DFT results

Task: estimate the hybrid DFT (HSE06) result for neutral V_{Cs} in Cs2LiTlCl6 (Fm-3m) (30-atom cell) (remark: doubtful).
Answer: total spin moment per cell 1 μ_B

Q: What does DFT (r2SCAN) give for Pb_{Al} in paraelectric BaAl2O4 (8.33% Pb)?
A: The total spin moment per cell is 1 μ_B and the largest local magnetic moment (spin contribution) is 0.196 μ_B.

Q: What does DFT (PBEsol) give for Au_{Zn} (site 3 of 3) in ScZn3InO6 (R3m) (1 in 9)?
A: The total spin moment per cell is 1 μ_B and the largest local magnetic moment (spin contribution) is 0.400 μ_B.

Task: estimate the DFT (r2SCAN) result for a neutral Na vacancy (site 1 of 2) in Na2CdSnO4 (P2/m) (32-atom cell).
Answer: total spin moment per cell 1 μ_B and largest local magnetic moment (spin contribution) 0.119 μ_B

Q: What does DD-RSH-CAM give for Ge_{Ga} (site 4 of 4) in Ga4SeS3 (P-6m2) (1 in 24) (remark: doubtful)?
A: The total spin moment per cell is 1 μ_B.

Task: estimate the r2SCAN+D3(BJ) result for Nb substituting for Ge in Mg2GeO4 (Imma) (1 in 4).
Answer: total spin moment per cell 1 μ_B

Q: What does DFT (PBEsol) give for neutral V_{La} in La2CoPtO6 (P2_1/c) (40-atom cell)?
A: The total spin moment per cell is 15 μ_B and the largest local magnetic moment (spin contribution) is 2.585 μ_B.

Q: What does DFT (PBEsol) give for neutral V_{Cl} (1-fold site) in a sheet of AgAuCl4 (36-atom cell)?
A: The total spin moment per cell is 1 μ_B and the largest local magnetic moment (spin contribution) is 0.317 μ_B.

Q: What does DFT-LDA give for neutral V_{P} in Cs2MgCdP2 (P-4m2) (24-atom cell) (remark: doubtful)?
A: The total spin moment per cell is 0.403 μ_B and the largest local magnetic moment (spin contribution) is 0.035 μ_B.

Task: estimate the hybrid DFT (HSE06) result for neutral v_{Ag} in BaAg2VS4 (I222) (32-atom cell).
Answer: total spin moment per cell 3.25 μ_B and largest local magnetic moment (spin contribution) 0.951 μ_B

Task: estimate the MS1 result for a neutral Br vacancy (next to 3 Ca) in a sheet of Ca2MnBr6 (27-atom cell).
Answer: total spin moment per cell 14 μ_B and largest local magnetic moment (spin contribution) 4.346 μ_B

Q: What does DFT (PBEsol) give for Sr_{K} (site 1 of 2) in K2ScTlI6 (R3) (1 in 8)?
A: The total spin moment per cell is 1 μ_B and the largest local magnetic moment (spin contribution) is 0.215 μ_B.

Q: What does DFT (PBEsol) give for Sb substituting for Sn in Sr4HgSn2 (R-3m) (1 in 8) (remark: doubtful)?
A: The total spin moment per cell is 1 μ_B.

Task: estimate the rev-vdW-DF2 result for Pb substituting for In in AgInTe2 (I-42d) (1 in 8) (remark: doubtful).
Answer: total spin moment per cell 0.407 μ_B and largest local magnetic moment (spin contribution) 0.038 μ_B

Task: estimate the DFT (PBEsol) result for neutral V_{Cs} in CsLaSTe (R3m) (28-atom cell) (remark: doubtful).
Answer: total spin moment per cell 0.317 μ_B and largest local magnetic moment (spin contribution) 0.037 μ_B

Q: What does DFT (r2SCAN) give for Mn_{Ta} (site 3 of 3) in HfTa5C6 (C2/m) (1 in 15) (remark: doubtful)?
A: The total spin moment per cell is 3.702 μ_B and the largest local magnetic moment (spin contribution) is 3.400 μ_B.

Q: What does HISS give for Ga substituting for Zn in Zn2Cr3O8 (C2/m) (1 in 4)?
A: The total spin moment per cell is 13 μ_B and the largest local magnetic moment (spin contribution) is 2.285 μ_B.

Q: What does r2SCAN+D3(BJ)-ATM give for Te_{Cl} (site 1 of 3) in CsAlCl4 (Pnma) (1 in 32)?
A: The total spin moment per cell is 1 μ_B and the largest local magnetic moment (spin contribution) is 0.452 μ_B.

Q: What does DFT (r2SCAN) give for neutral Nb_{Ni} in NbCo4Ni (F-43m) (24-atom cell) (remark: doubtful)?
A: The total spin moment per cell is 25.68 μ_B.

Q: What does HSE12s give for a B-on-Zn substitution in 2H-ZnS (on 1 of 18 sublattice sites) (remark: doubtful)?
A: The total spin moment per cell is 0.250 μ_B and the largest local magnetic moment (spin contribution) is 0.029 μ_B.

Q: What does DFT (r2SCAN) give for Ca_{Rb} in CsRbOsO4 (I-4) (1 in 4)?
A: The total spin moment per cell is 1 μ_B and the largest local magnetic moment (spin contribution) is 0.116 μ_B.

Task: estimate the DFT (r2SCAN) result for Nb_{Ge} in chalcopyrite MgGeP2 (1 in 8).
Answer: total spin moment per cell 0.994 μ_B and largest local magnetic moment (spin contribution) 0.604 μ_B

Q: What does optB88-vdW give for neutral V_{I} in Mn2Cl2BrI (Cm) (24-atom cell) (remark: doubtful: the moment doesn't fit the electron count, so bands are partly filled on this k-mesh)?
A: The total spin moment per cell is 0.871 μ_B and the largest local magnetic moment (spin contribution) is 4.577 μ_B.

Q: What does DFT (PBEsol) give for Hf_{Cu} in chalcopyrite CuInS2 (1 in 8) (remark: doubtful: the moment doesn't fit the electron count, so bands are partly filled on this k-mesh)?
A: The total spin moment per cell is 0.554 μ_B and the largest local magnetic moment (spin contribution) is 0.126 μ_B.